First-principles data

* an O vacancy with added F near the interface of amorphous Al2O3 on monolayer MoS2, 1.5 Å into the amorphous Al2O3 from interface 1: HSE06+D3(BJ) (remark: one site in one model; includes a wider rearrangement of the stack; a lower structure may be missing; not checked against measurements) ΔE of passivation with a F₂ molecular reference at EF = E_midgap(1L MoS₂), negative = exothermic -4.31 eV, passivation reaction energy (negative if exothermic) from HF, releasing 1/2 H2 (Fermi level at mid-gap of monolayer MoS2) -1.40 eV
* regular As-As bond with added F near the interface of Al₂O₃ on As-terminated GaAs(001), 1.0 Å beneath the top (001) surface of GaAs, As-terminated, in contact with Al₂O₃, interface 1: HISS (remark: one site in one model; the passivant doesn't stay bonded at the defect; the defect moves or rebonds away from this site; includes a wider rearrangement of the stack; not checked against measurements) passivation reaction energy Er (products minus reactants) using F₂ molecules as the reference, with the Fermi level halfway between the GaAs band edges -4.83 eV, passivation reaction energy (negative if exothermic) from HF, releasing 1/2 H₂, Fermi level at mid-gap of GaAs -1.79 eV
* Si dangling bond (backed by three O) with added F near the interface of nitrided SiO2 on Si0.75Ge0.25(110) strained to Si, at a depth of 6.1 Å in amorphous SiO₂ from interface 1: HSE06 (remark: one site in one model; the site was built around H, so may be tight; a lower structure may be missing; not checked against measurements) passivation reaction energy Er (products minus reactants) using F₂ molecules as the reference, with the Fermi level halfway between the Si₀.₇₅Ge₀.₂₅ band edges -6.14 eV, passivation reaction energy (negative if exothermic) from HF, releasing 1/2 H₂, Fermi level at mid-gap of Si₀.₇₅Ge₀.₂₅ -3.24 eV
* an N vacancy with added F near the interface of Si3N4 on the polar faces of GaN, 1.4 Å into the amorphous Si3N4 from interface 2, the N face, (000-1), of GaN against Si3N4: HSE06 (remark: one site in one model; not checked against measurements) passivation reaction energy Er (products minus reactants) using F₂ molecules as the reference, with the Fermi level halfway between the GaN band edges -3.79 eV, passivation reaction energy (negative if exothermic) from HF, releasing 1/2 H₂, Fermi level at mid-gap of GaN -0.89 eV
* O vacancy with added F near the amorphous ZrO₂/amorphous Al₂O₃ interface, at a depth of 0.6 Å in amorphous ZrO₂ from interface 1: r2SCAN (remark: one site in one model; a lower structure may be missing; not checked against measurements) E_reaction (passivation, F₂ reservoir) at EF = E_midgap of amorphous ZrO₂, negative for exothermic -4.41 eV, ΔE_pass for HF → passivated defect + 1/2 H₂, EF at midgap of a-ZrO₂ (negative = exothermic) -1.59 eV
* O vacancy with 2 added F atoms near the amorphous HfO₂/amorphous SiO₂ interface, at a depth of 5.5 Å in amorphous SiO₂ from interface 1: r2SCAN (remark: one site in one model; not checked against measurements) E_reaction (passivation, F₂ reservoir) at EF = E_midgap of amorphous HfO₂, negative for exothermic -8.02 eV, reaction energy of defect + 2 HF → passivated defect + H₂ (negative if exothermic), Fermi level at mid-gap of amorphous HfO₂ -2.38 eV
* O vacancy with added F near the interface of amorphous Al₂O₃ on β-Ga₂O₃(2̄01), at a depth of 5.0 Å in amorphous Al₂O₃ from interface 1: HISS (remark: one site in one model; a lower structure may be missing; not checked against measurements) passivation reaction energy (negative if exothermic) exchanging atoms with F2 molecules (Fermi level at mid-gap of β-Ga2O3) -3.55 eV, passivation reaction energy (negative if exothermic) from HF, releasing 1/2 H2 (Fermi level at mid-gap of β-Ga2O3) -0.50 eV